[r2SCAN meta-GGA] BaSO4 (space group P21/c, #14): shortest S–O distance = 1.48 Å, shortest Ba–O distance = 2.72 Å
[r2SCAN meta-GGA] Sc4Nb2In3N3 (space group C2/c, #15): volume per atom = 16.4 Å3/atom
[r2SCAN meta-GGA] Ni4Au2Si7 (space group C2/m, #12): volume per atom = 13.8 Å3/atom
[r2SCAN meta-GGA] LaNiPdSnAs (space group P4/nmm, #129): width of the energy range where the principal components of Re ε differ in sign = 0.00 eV, mean imaginary dielectric constant ε₂ due to interband transitions at wavelengths of 800 to 2500 nm = 36